formula, space group, system, functional, remark, result
gas-phase reaction Ir(allyl)(cod) + NH3 → Ir(NH2)(cod) + propene, -, "cod: 1,5-cyclooctadiene", transition-state theory on ωB97M(2)//PBE0-D3(BJ), "not checked against measurements; the saddle lies below the separated products; a species has a lower, rearranged form; the barrier from the reactants' complex may be much higher", "log10(k′/s⁻¹), with k′ the pseudo-first-order rate constant at 100 Pa co-reactant and 200 °C -5.1; log10(k′/s⁻¹), with k′ the pseudo-first-order rate constant at 100 Pa co-reactant and 300 °C -3.9; log10(k′/s⁻¹), with k′ the pseudo-first-order rate constant at 100 Pa co-reactant and 400 °C -3.0"
one Ta atom on free-standing pristine monolayer 1T-ZrS2, -, -, r2SCAN+rVV10, not checked against measurements, penetration barrier through the sheet from the landing site 1.94 eV
Rh(CH3C(O)CHC(CH2)O) adsorbed on Si-terminated MnP-type RhSi(011) (axes b < a < c), -, -, r2SCAN+rVV10//rev-vdW-DF2, the same calculation in rev-vdW-DF2 missed its lab check, "E_f (vs. Rh(s), CH4(g), H2O(g), H2(g)) 4.94 eV"
isolated system of one neutral scandium atom and one neutral rhenium atom, -, "lowest electronic state found, head-on collision, vs. center-of-mass energy", scalar-relativistic r2SCAN, not checked against measurements, distance of closest approach r_0 at E = 300 eV 0.839 Å; distance of closest approach r_0 at E = 1000 eV 0.620 Å; distance of closest approach r_0 at E = 3000 eV 0.4424 Å
gas-phase dissociative electron attachment e⁻ + TiCp2Me → TiCp2 + CH3⁻, -, -, PBE0-D3(BJ)//ωB97X-D3(BJ), not checked against measurements, reaction threshold energy from thermochemistry at 0 K 2.13 eV
"W-doped SnO2 (P42/mnm, 4.17% of Sn sites substituted, 1.1×10²¹ cm⁻³)", -, "periodic charge-neutral doping, pristine r2SCAN lattice constants, SOC not included", HSE06 on r2SCAN geometries, "not checked against measurements; dopant states pin the Fermi level, so the carrier count is an estimate", "dopant-induced VB edge shift (host-core reference) -0.012 eV; VBM spectral weight 100 %; VBM weight on W 0.0 %; valence band edge spin splitting (minority minus majority) 0.000 eV; shift of the conduction band minimum on doping, referenced to the host atomic cores 0.042 eV; conduction-band-edge spectral weight after doping 95 %"
the gas-phase dissociation Mo(C6H6)(CO)⁻ → Mo(CO)⁻ + C6H6, -, -, ωB97M-V//ωB97X-D3(BJ), not checked against measurements; the double hybrid and the other functionals disagree; a ground state's spin is unsure; spin-contaminated, energy of dissociation at 0 K 2.41 eV
clean (0001) surface of cobalt, -, "O atom (bonded to 3 Co of the surface) of reacted N2O (split into N2 (on Co) and O (on Co)), adsorbed at a surface density of 1.19 × 10¹⁴ per cm²", r2SCAN ΔSCF on r2SCAN+rVV10 geometries, other products may be lower, "O 1s binding energy (referenced to the Fermi level, calibrated to one measured line) 529.19 eV"
V_O in a-InGaZnO4, -, "N = 168 atoms, sample 7", DD-PBE0 + transition-state theory with r2SCAN prefactors, a learned potential made the glass; not checked against measurements; corrected for the glass's own relaxation, "log10 D_eff [cm²/s] (T = 100 °C, E_F = CBM, trapping at q = 0) -24.6; log10 D_eff [cm²/s] (T = 200 °C, E_F = CBM, trapping at q = 0) -19.4; log10 D_eff [cm²/s] (T = 300 °C, E_F = CBM, trapping at q = 0) -16.0; log10 D_eff [cm²/s] (T = 400 °C, E_F = CBM, trapping at q = 0) -13.7"
LaRh6Ge4, No. 187, r2SCAN-optimized geometry, LAK, -, "ρ₀λ product along a (constant mean free path approximation) 25.7 ×10⁻¹⁶ Ω m²; ρ₀λ product along c (constant mean free path approximation) 17.8 ×10⁻¹⁶ Ω m²; ρ·λ (constant-MFP model, with ρ taken as 3/Tr σ) 22.4 ×10⁻¹⁶ Ω m²"
gaseous Sn(iPr)(NMe2)3⁺, -, "doublet, cation of: tris(dimethylamido)(isopropyl)tin", ωB97X-D3(BJ), -, r(Sn-C) (center to ligand) 2.122 Å; shortest center-to-ligand Sn-N distance 1.966 Å; largest Sn–N separation between centre and ligand 2.218 Å; smallest C–Sn–N valence angle 103 °; widest C–Sn–N angle 124 °; smallest nitrogen–tin–nitrogen angle 95 °
amorphous indium gallium zinc oxide with an atomic ratio of In:Ga:Zn = 4:1:1, -, "O atom (bonded to 3 In; 2.89 Å from the defect) at an O vacancy (charge +2; the missing O was bonded to 4 In; nearest metals In at 2.3 Å, In at 2.3 Å, In at 2.5 Å, In at 2.6 Å and Ga at 3.7 Å)", r2SCAN, "not checked against measurements; a learned potential made the glass; without the cell's charged background, about 0.2 eV higher per unit of positive charge; with the core hole its sign may differ", "ΔE_B(O 1s, initial state) with respect to the pristine-film O average -0.18 eV; initial-state contribution to the O 1s binding energy shift, referenced to the same atom with no defect present 0.44 eV"
Ti-doped polar orthorhombic HfO2 (Pca2₁) with Ti on 6.25% of cation sites, -, "(001) growth plane, 0% biaxial strain, disorder represented by a single quasi-random Hf30Ti2O64 supercell", r2SCAN, not checked against measurements, "mean static relative permittivity at constant strain 24.2; clamped out-of-plane dielectric constant of the film (static) 25.1; tr(ε_∞)/3 4.84; low-frequency dielectric constant along [100], the long axis, at constant strain 20.9; b-axis static k value at fixed strain 26.5; static relative permittivity ε_r along the polar c-axis at constant strain 25.1"
an adatom of Li on free-standing monolayer 2H-WSe2, -, -, HSE06, depends on the cell's size; such values missed their lab check, ε(0/+) − E_v 1.58 eV; E_c − ε(0/+) 0.49 eV; charge-state transition energy E(+1/0) on the absolute vacuum scale -3.89 eV; ε(−/0) − E_v 2.29 eV; E_c − ε(−/0) -0.21 eV; charge-state transition energy E(0/-1) on the absolute vacuum scale -3.19 eV
freestanding (111)-oriented monoclinic ZrO2 (P21/c) thin film with a thickness of 8 cation layers, -, "4 O per face in a 49 Å² surface unit cell, each replaced with 2 F", PBEsol on r2SCAN+rVV10 geometries, not checked against measurements, "surface energy σ (mean of both faces, relative to the crystal and free HF and H2O at 0 K) -0.74 J m⁻²; excess energy over the bulk monoclinic (P21/c) polymorph and free HF and H2O molecules at 0 K -143.6 meV per cation; oxygen-to-fluorine substitution energy of the bare film per O replaced by 2 F (reactant HF, byproduct H2O, negative if favorable) -1.563 eV; size of the vacuum-level shift from one face to the other 0.00 eV"
the gas-phase dissociative ionization e⁻ + C3H6 → CH3CCH2 + H⁺ + 2 e⁻, -, parent molecule: propene, PBE0-D3(BJ)//ωB97X-D3(BJ), -, reaction threshold energy from thermochemistry at 0 K 18.03 eV